Rb$_{2}$LiFeF$_{6}$ (space group Fm$\bar{3}$m) was studied in r2SCAN+U, where its elongation of the equilibrium morphology equals 1, its equilibrium morphology flatness equals 1, its ⟨γ⟩_Wulff equals 0.37 J m-2, its formation energy of a 5 nm nanoparticle equals -2.935 eV/atom and its Wadell sphericity of the Wulff polyhedron equals 0.90.

LaTa2VO9 (space group Pna21) was studied in r²SCAN, where its calculated band gap equals 2.25 eV.

a (0001)-oriented K$_{2}$BaGe$_{4}$B$_{14}$N$_{14}$ surface (space group P3) was studied in r²SCAN, where its specific surface energy equals 0.04 J m-2.

A H interstitial in ordered CdTe$_{0.25}$S$_{0.75}$ (space group R3m) was studied in the study of a defect (r2SCAN+rVV10, against HSE06's band edges), where its ΔH$_{f}$ of the defect at E$_{F}$ = E$_{VBM}$ + E$_{g}$/2 in its most favorable growth limit equals 1.69 eV.

Ni$_{4}$TiGeRe$_{4}$Te$_{2}$O$_{28}$ (space group P312) was studied in r2SCAN+U+rVV10, where its heat of formation equals -1.67 eV/atom.

Within r²SCAN, Zr$_{5}$Sb$_{3}$N (space group P6$_{3}$/mcm) is found to have a bulk modulus of 129 GPa.

Si$_{2}$N$_{2}$Te (space group Cmc2$_{1}$) was studied in HSE06 with spin-orbit coupling where it matters, at 300 K, where its HSE06 density-of-states hole mass m$_{dh}$ equals 0.56 m_0.

a (001)-oriented AgTiTaO$_{5}$ surface (space group C2/m) was studied in r²SCAN, where its specific surface energy equals 0.71 J m-2.

NaCa$_{6}$LaCd$_{7}$As$_{6}$Se$_{6}$ (space group Pm) was studied in r2SCAN+rVV10, where its heat of formation equals -1.26 eV/atom.

ordered Rb$_{1.5}$Li$_{0.5}$ZnMo$_{2}$O$_{8}$ (space group I$\bar{4}$2d) was studied in r²SCAN, where its heat of formation equals -2.17 eV/atom.

Within r²SCAN, Bi7As9O24 (space group P1) is found to have a bulk modulus of 26 GPa.

Within r²SCAN, YAgPd$_{6}$O$_{8}$ (space group Pm$\bar{3}$) is found to have a ρ of 8.30 g/cm³, a formation energy ΔE$_{cp}$ relative to the most competing phases of 18 meV atom⁻¹ and an atomisation energy per atom of 4.46 eV/atom.

Y$_{4}$AlO$_{6}$(AsO$_{4}$) (space group Cc) was studied in r²SCAN, where its heat of formation equals -3.27 eV/atom.

Within r²SCAN, Cd$_{2}$Hf$_{5}$N$_{4}$ (space group P6$_{3}$/mmc) is found to have a volume per atom of 14.3 Å3/atom.

NaNi$_{2}$O$_{4}$ (space group P2$_{1}$/m) was studied in r2SCAN+U (remark: the magnetic order is undecided), where its magnetic moment equals 0.14 Bohr magnetons per atom.

When BaO (Fm-3m) is measured, the formation enthalpy is -133.4 kcal/mol, or -2.892 eV/atom (heat of oxidation per mole of metal). Within r2SCAN0, rock-salt BaO is found to have a heat of formation of -2.75 eV/atom.

Within r2SCAN+U, CoRhO$_{3}$ (space group R3c) is found to have a volume per atom of 10.1 Å3/atom.

ZnAlMoO$_{4}$ (space group P$\bar{4}$m2) was studied in r²SCAN, where its shear modulus equals 95 GPa and its Young's modulus equals 248 GPa.

Ba$_{3}$LaZr$_{4}$Sb$_{4}$ (space group P4/nmm) was studied in r²SCAN, where its volume per atom equals 32.6 Å3/atom.

Within r²SCAN, Ni$_{2}$RhGe$_{3}$ (space group Cmmm) is found to have a magnetic moment of 0.00 Bohr magnetons per atom.

Cd$_{3}$TeI$_{4}$ (space group I$\bar{4}$m2) was studied in r2SCAN+rVV10, where its ρ equals 5.11 g/cm³, its formation energy ΔE$_{cp}$ relative to the most competing phases equals 30 meV atom⁻¹ and its atomisation energy per atom equals 2.17 eV/atom.

Within r²SCAN, La$_{3}$Ta$_{3}$N$_{8}$ (space group P4/mmm) is found to have a volume per atom of 14.2 Å3/atom.

Within r2SCAN+U, PtTi$_{4}$O$_{10}$ (space group I4$_{1}$/a) is found to have a shear modulus of 63 GPa and a Young's modulus of 170 GPa.

HgZn3Te4 (space group Pmc21) was studied in the study of doping limits (r2SCAN+rVV10, against HSE06's band edges), where its p-type doping limit relative to the valence band maximum equals -0.52 eV and its upper limit of the Fermi level under n-type doping, measured down from the CBM equals 0.52 eV.

GaCrSiO$_{5}$ (space group Pnma) was studied in r²SCAN (remark: without LO-TO splitting), where its maximum zone-center phonon frequency (no LO-TO splitting) equals 1130 cm⁻¹.

Within r2SCAN+rVV10, Sm$_{3}$AlO$_{6}$ (space group P2$_{1}$/c) is found to have a shear modulus of 73 GPa and a Young's modulus of 191 GPa.

Cd2Zn2PSeSBr (space group P2221) (start: r²SCAN) was studied in G₀W₀@r2SCAN, where its lowest direct E$_{g}$^QP (G0W0 from r2SCAN) equals 2.28 eV and its offset of the smallest direct gap above the band gap in G0W0 starting from r2SCAN equals 0.00 eV.

KGd(CO3)2 (space group R-3) was studied in r²SCAN, where its ρ equals 3.65 g/cm³, its formation energy ΔE$_{cp}$ relative to the most competing phases equals 30 meV atom⁻¹ and its atomisation energy per atom equals 5.98 eV/atom.

Within r2SCAN+rVV10, LiTlAgInS$_{4}$ (space group I$\bar{4}$) is found to have a shear modulus of 14 GPa and a Young's modulus of 39 GPa.

Within r2SCAN+rVV10, LuAcSe$_{3}$ (space group Pnma) is found to have a ρ of 7.45 g/cm³, a formation energy ΔE$_{cp}$ relative to the most competing phases of -16 meV atom⁻¹ and an atomisation energy per atom of 5.56 eV/atom.

Within r2SCAN+rVV10, Mg$_{4}$SbTe$_{2}$Br (space group I$\bar{4}$2m) is found to have a volume per atom of 32.8 Å3/atom.

K$_{3}$CuF$_{6}$ (space group Ia$\bar{3}$) was studied in r²SCAN (remark: the magnetic order is undecided), where its magnetic moment equals 0.20 Bohr magnetons per atom.